DFT results

monoclinic Sc₃HfZr₂Ni₆ (C2/m, monoclinic) by r2SCAN meta-GGA -> mean distance from Hf to its 14 nearest neighbours 2.908 Å